rev-vdW-DF2 predicts that H2 on Mo(110) with 2.3 preadsorbed C6H6 per nm² (1.75 nm² surface supercell) has a net Bader charge on the adsorbate of -0.22 e, a work function change on adsorption of -0.01 eV and a highest harmonic wavenumber of the adsorbate of 2256 cm-1.

CCSD(T)//ωB97X-D3(BJ) gives the PH(NCO) + H⁺ + 2e⁻ channel in the electron ionization of gas-phase PH2(NCO) (remark: not checked against measurements) a thermochemical threshold energy at 0 K of 16.84 eV.

r2SCAN meta-GGA gives tungsten disilicide [I4/mmm] (C11b-type, [110] tensile loading, transverse and shear stresses relaxed) (remark: past the first instability in r2SCAN) a transverse strain (perpendicular to the load and to [001], at 27.5% tensile strain) of -2.4 %.

PBEsol on HSE06 geometries predicts that a N-on-Si antisite defect (N_Si) in beta-silicon nitride [P6_3/m] (charge 0, spin 1/2, about C1 symmetry, nucleus: Si with 4 N at 1.71 to 1.83 Å, 3.0 Å from the atom with the most spin) has a net spin on the atom (in its Voronoi cell) of 0.009 electrons.

r²SCAN+rVV10 predicts that the reaction [C6H5N]H* + Ru(EtCp)2 → [C6H5N]Ru(EtCp)* + EtCpH (Ru(EtCp)2 = bis(ethylcyclopentadienyl)ruthenium) at a full inhibitor layer of aniline (bound by aniline + OH* → C6H6N* + H2O; 4.2 per nm²), less one molecule per cell, on amorphous HfO2 with 6.7 OH per nm² (1.19 nm² cell) (remark: not checked against measurements; one patch of a glass that a learned potential made) has a transition-state energy (relative to the separated reactants) of 2.08 eV, an activation barrier (from the adsorbed state) of 2.87 eV, a reaction energy (from the separated reactants to the adsorbed products) of 1.57 eV and a reaction energy (from the separated reactants to the separated products) of 1.90 eV.

HSE06 on r²SCAN geometries predicts that GaN [P63mc] (wurtzite structure, in compression along [10-10], other stresses relaxed) (remark: not checked against measurements) has an ideal compressive strength (estimated at r2SCAN's peak strain) of 37.7 GPa.

r²SCAN+rVV10 gives one Kr atom in Si36F8O68 model of FSG (SiOF) containing 7 atom % F (saddle point at one simulation cell's bottleneck, Si11O11 ring, centered 1.65 Å from the closest atom of the pristine glass, closest contact Kr···F = 2.71 Å) (remark: the glass is a bond-switching model) a Bader charge of Kr of 0.03 e, a largest displacement of an atom of the glass of 1.09 Å and a strain energy of the glass of 0.75 eV.

HSE06 on r²SCAN geometries gives an In atom (bonded to 5 O; 3.97 Å from the defect) at an O vacancy (charge 0; the missing O was bonded to 1 In, 1 Ga and 1 Zn; nearest metals Ga at 1.5 Å, In at 1.7 Å, Zn at 2.0 Å, Ga at 3.1 Å and Zn at 3.5 Å) in amorphous In-Ga-Zn oxide (In:Ga:Zn = 2:1:1) (remark: such values missed their lab check, which had only other elements; a learned potential made the glass) a quadrupole coupling C_Q of ¹¹⁵In of 192 MHz.

HSE06 hybrid DFT gives an N dangling bond (backed by three Ga) near the interface of Al2SiO5 on GaN(0001) (1.2 Å into the GaN from interface 2, the N face, (000-1), of GaN against Al2SiO5) (remark: one site in one model; this method missed its lab check) an isotropic N-14 hyperfine coupling of the atom with the most spin (charge state +1) of 17.4 MHz.

RPBE//rev-vdW-DF2 predicts that CNH2(ads) → NH2(ads) + C(ads) on Rh(111) (remark: not checked against measurements) has a reaction energy (each species adsorbed separately) of 0.52 eV.

RPBE//r²SCAN+rVV10 predicts that the reaction FC6H4NH2 → C6H5FN* + H* (by N-H scission) on clean Cu(111) (0.88 nm² surface unit cell) (remark: r2SCAN+rVV10 missed its lab check on barriers) has an activation barrier (from the adsorbed state) of 2.00 eV and a transition-state energy (relative to the separated reactants) of 2.42 eV.

LAK predicts that La on Zr's site in a stack of orthorhombic Hf0.5Zr0.5O2 between W(001) electrodes with 6.0 more O per nm² (in orthorhombic Hf0.5Zr0.5O2, 8.0 Å from the outermost electrode plane at interface 1, site coordinated by 7 O, areal density 7.5×10¹³ cm⁻²) (remark: one site in one model; not checked against measurements) has a formation energy at the electrode's Fermi level (against double hcp La and hcp Zr) of 1.14 eV.

HSE06+rVV10 on r²SCAN+rVV10 geometries gives single Ta atom on freestanding GaS monolayer with one S vacancy in the top S layer (remark: the same calculation in r2SCAN+rVV10 missed its lab check; the top is a crossing of two electronic states) an energy relative to the free atom (at the transition state for passing through) of -2.17 eV and an energy relative to an adatom on the pristine sheet (at the transition state for passing through) of 0.58 eV.

optB88-vdW//rev-vdW-DF2 gives CH3OH_ads → CH3O_ads + H_ads on silicon-terminated NbSi2(10-12) (remark: the same calculation in rev-vdW-DF2 missed its lab check) an activation barrier from the adsorbed reactant of 0.43 eV and an energy of the transition state relative to the gas-phase reactant of -0.20 eV.

r2SCAN meta-GGA gives an O atom (bonded to 1 In and 2 Ga; 3.41 Å from the defect) at interstitial H (charge +1; as a hydroxyl; nearest metals Ga at 2.4 Å, In at 2.5 Å, Ga at 2.7 Å, Ga at 2.8 Å and In at 3.2 Å) in a-InGaZnO (In:Ga:Zn = 2:2:1) (remark: such values missed their lab check; a learned potential made the glass; the sign means little, as η is near 1) a quadrupole coupling C_Q of ¹⁷O of 4.05 MHz and a field-gradient asymmetry η of 0.96.

ωB97M-V//ωB97X-D3(BJ) predicts that the gas-phase dissociation YFCl2 → YFCl + Cl (remark: not checked against measurements) has a bond dissociation energy at 0 K of 5.34 eV.